[TASK] Hf2TiS5Se, Sb substituting for Hf (next to 6 S) in a sheet, 25% Sb: work function = 5.97 eV
[DFT (PBEsol)] monoclinic PtPdTeSe3 in No. 7, (010) surface, 12.0 Å film: work function = 4.77 eV
[r2SCAN+SOC] monoclinic Ta2Mo3S10 in No. 8, 2D form, 2 layers: work function = 6.05 eV
[DFT (PBEsol)] Ba4PtP in C2/c, (001) surface, 6.3 Å film: work function = 2.36 eV
[r2SCAN+rVV10] hexagonal Sc2Fe3Cu in No. 194, (10-10) surface, 12.5 Å film: work function = 3.44 eV
[hybrid DFT (HSE06)] monoclinic WTaAs3 in No. 12, (100) surface, 11.0 Å film: work function = 4.94 eV
[hybrid DFT (HSE06)] V4Rh4Co in I4/mmm, (001) surface, 3.6 Å film: work function = 4.46 eV
[DFT (r2SCAN)] rhombohedral Ti2V2C3N in No. 166, (11-20) surface, 4.4 Å film: work function = 4.03 eV
[hybrid DFT (HSE06)] Zr2TaGe2 in P4/mbm, (100) surface, 6.9 Å film: work function = 3.78 eV
[HISS] rhombohedral PtPd2Te6 in No. 148, (10-11) surface, 11.3 Å film: work function = 5.15 eV
[EV93] orthorhombic Sc5BiTe4 in No. 71, (010) surface, 8.8 Å film: work function = 2.84 eV
[SOGGA] BaZn2Sb2, film with its surfaces parallel to the (100) planes, about 13 Å thick (on the ordered crystal's own axes): work function = 3.67 eV
[DFT (PBEsol)] AuSb2S2, Te_Sb (5-fold site) in a sheet, 1 in 8 (remark: doubtful): work function = 4.54 eV
[DFT (PBEsol)] Pt2CuIn4 in R-3m, (11-20) surface, 6.4 Å film: work function = 4.38 eV
[DFT (r2SCAN)] rhombohedral Co3Cu4 in No. 160, (11-20) surface, 3.7 Å film: work function = 4.42 eV
[MVS] Au2InSn, film with its surfaces parallel to the (11-20) planes, about 8 Å thick (on the ordered crystal's own axes): work function = 4.31 eV
[MVS] hexagonal ZrPtSi in No. 186, (10-10) surface, 14.6 Å film: work function = 4.92 eV
[DFT (PBEsol)] rhombohedral RuCoNi2 in No. 166, (10-10) surface, 5.9 Å film: work function = 4.86 eV
[DFT (PBEsol)] HfPtZn in Cmcm, (100) surface, 4.3 Å film: work function = 4.55 eV
[DFT (r2SCAN)] Y2PtTe, (11-20) film, about 10 Å thick (on the ordered crystal's own axes), with Pd for the outermost Pt: work function = 3.35 eV
[DFT (r2SCAN)] tetragonal manganese disilicide (MnSi2) in No. 139, (001) surface, 11.0 Å film (remark: doubtful): work function = 4.77 eV
[DFT (PBEsol)] trigonal terbium sesquioxide (Tb2O3) in No. 164, (10-11) surface, 8.3 Å film: work function = 2.72 eV; vs experimental value: Tb2O3 (Ia-3): work function 2.1 eV (apparent (Richardson) work function, thermionic emission)
[hybrid DFT (HSE06)] Ir3Co in Imm2, (100) surface, 8.1 Å film (remark: doubtful): work function = 4.77 eV
[hybrid DFT (HSE06)] tetragonal MnPd4 in No. 87, (110) surface, 4.3 Å film (remark: not the ground state): work function = 4.57 eV
[DFT (PBEsol)] orthorhombic Nb2CN in No. 44, (100) surface, 6.0 Å film: work function = 4.02 eV
[hybrid DFT (HSE06)] Ta4W5 in P-3m1, (10-10) surface, 15.7 Å film: work function = 4.11 eV
[DFT (r2SCAN)] tetragonal CaNiPN in No. 129, (100) surface, 5.4 Å film: work function = 3.24 eV
[DFT (LDA)] tetragonal Ni3ZnAl2 in No. 123, (110) surface, 6.1 Å film: work function = 4.89 eV
[BEEF-vdW] rhombohedral Cs5CuAs2 in No. 166, (10-10) surface, 8.8 Å film: work function = 2.03 eV
[HISS] rhombohedral InBi2Te4 in No. 166, 2D form, 1 layer: work function = 4.89 eV
[hybrid DFT (HSE06)] hexagonal BaGa in No. 194, (11-20) surface, 11.2 Å film: work function = 2.60 eV
[hybrid DFT (HSE06)] HfFeGe in P4/nmm, (001) surface, 18.7 Å film: work function = 3.73 eV